DFT results

Within DFT (PBEsol), the (100) facet of orthorhombic ScVB2 (scandium vanadium boride) [Pmn21] (thickness t = 6.1 Å) is found to have a nearest-neighbor distance averaged over all atoms of 1.995 Å, a geometric slab thickness excluding atomic radii of 5.085 Å and a minimum atomic pair distance r_min of 1.705 Å.
Within DFT (PBE), orthorhombic CdZrNi2In intermetallic [Cmmm] is found to have an average DOS within approximately ±0.4 eV of the Fermi level of 0.616 states/eV per atom.
Within PW91, Hg2PbSn [Cmmm] (remark: doubtful: it includes the strain energy of another functional's geometry) is found to have a formation energy from the elements of 0.1 eV atom⁻¹.
A neutral vacant oxygen site (site 5 of 5) in monoclinic O7ScSi2Y [C2/m] (44-site supercell) was studied in DFT (r2SCAN), where its mean outward NN displacement Δr around the defect equals -0.224 Å and its largest displacement of a host atom equals 0.224 Å.
Within PET-OMAD-S (machine-learned potential), Mg2SnSiN4 [I-4] is found to have a Hill shear modulus of 70.80 GPa, a Hill Young's modulus EH of 183.1 GPa, an elastic constant C11 of 220.8 GPa, an elastic constant C12 of 102.0 GPa, an elastic constant C13 of 127.0 GPa and an elastic constant C33 of 175.6 GPa.
Within HSE06@PBE, a nanosheet of monoclinic SSeSn [Pm] (layer count 2) is found to have a calculated Eg (direct) of 1.543 eV.
Within RPBE, the (11-20) facet of hexagonal SrPtAs (strontium platinum arsenide) [P63/mmc] (thickness t = 6.3 Å) (remark: doubtful: it includes the strain energy of another functional's geometry) is found to have a surface energy γ of 0.9 J/m2.
Within DFT (PBE), cubic antiperovskite Ca3GeO [Pm-3m] (remark: doubtful) is found to have a Hill shear modulus of 48.54 GPa, a Hill Young's modulus EH of 113.3 GPa, an elastic constant C11 of 117.5 GPa, an elastic constant C12 of 26.35 GPa, an elastic constant C44 of 50.63 GPa and a Hill-averaged Poisson ratio of 0.167.
Within DFT-LDA, the (11-20) facet of rhombohedral NaCrSe2 (sodium chromium selenide) [R-3m] (thickness t = 5.7 Å) is found to have a net magnetization of 0.8 Bohr magnetons per atom.
A neutral Al vacancy (next to 8 Rh) in IrRh4Al5 [P4/m] (30-atom cell, from the pure elements) was studied in r2SCAN+rVV10 (remark: doubtful: it includes the strain energy of another functional's geometry), where its defect formation energy equals 2.5 eV.
A neutral vacant silicon site in hexagonal O4SiTi [P-6m2] (36-site supercell) was studied in DFT (PBE), where its total magnetic moment per cell equals 4 Bohr magnetons and its largest local spin magnetic moment μ_spin equals 0.782 Bohr magnetons.
Within revPBE, a slab cut parallel to the (100) plane of Fe3C (iron carbide) (~8 Å thick) is found to have a calculated band gap Eg of 0.0 eV.
InGa3O6 [R3] was studied in SevenNet-l3i5 (machine-learned potential), where its bulk modulus B equals 181 GPa.
Within DFT (PBEsol), a neutral vacant gold site in orthorhombic NaLiAu2Ge2 (sodium lithium gold germanide) [Imm2] (24-site supercell) is found to have an average DOS within approximately ±0.4 eV of the Fermi level of 0.284 states/eV per atom.
In experiments on In (I4/mmm), the mean surface energy is 0.63 J/m² (generally measured just below melting point). Within WC, the (001) tetragonal In surface [I4/mmm] (thickness t = 13.6 Å) is found to have a surface energy γ of 0.5 J/m2.
Within DFT (PBEsol), a neutral vacant tungsten site in orthorhombic TaWN2 (tantalum tungsten nitride) [Imm2] (32-atom supercell, elemental reference states) is found to have a defect formation energy of -1.7 eV.
Within HSE06@PBE, the (11-20) 2H-AlP surface (thickness t = 5.8 Å) is found to have an electron affinity of 4.2 eV.
The (10-10) facet of hexagonal MoN (molybdenum nitride) [P63/mmc] (thickness t = 12.4 Å) was studied in DFT (PBE), where its nearest-neighbor distance averaged over all atoms equals 2.132 Å, its geometric slab thickness excluding atomic radii equals 11.32 Å and its minimum atomic pair distance r_min equals 2.096 Å.
Within DFT (PBE), GeSi2N4 [Pm] is found to have a formation energy from the elements of -0.7 eV atom⁻¹.
Within DFT (PBE), the (100) surface of CuZnAl4 [I422] (6.2 Å film) is found to have an electron work function of 4.3 eV.
hexagonal TaNb5N6 (tantalum niobium nitride) [P-62m] was studied in RPBE, where its average DOS within approximately ±0.4 eV of the Fermi level equals 0.113 states/eV per atom.
Copper substituting for tin in alpha-OSn (-0.75% biaxial strain in the (001) plane, 1/16 doping) was studied in DFT (r2SCAN) (remark: doubtful: it includes the strain energy of another functional's geometry), where its substitution energy equals 1.6 eV.
In3Sr [P63/mmc] was studied in PET-OMAD-S (machine-learned potential), where its formation energy from the elements equals -0.4 eV atom⁻¹.
Within DFT (r2SCAN), orthorhombic PdNiSi2 (palladium nickel silicide) [Pmn21] is found to have a formation energy from the elements of -0.4 eV atom⁻¹.